First-principles data

clean, distorted cubic TaN(100) surface, surface Ta atom (bonded to 5 N, and to Si of the adsorbate; 0.6 Å below the adsorbate-free surface's top heavy atom) beside reacted SiMe3(NHSiMe3) (split into C3H10NSi (on Ta) and C3H9Si (on Ta)), surface coverage 0.65 nm⁻² by PBEsol ΔSCF on r2SCAN+rVV10 geometries (remark: its lab check passed, but had no case like this; the thin slab distorts; the surface is metastable, as it has a lower form; the slab is probably too thin, so it may be 0.4 eV off; other products may be lower) → Ta 4f7/2 BE shift from the substrate signal -0.42 eV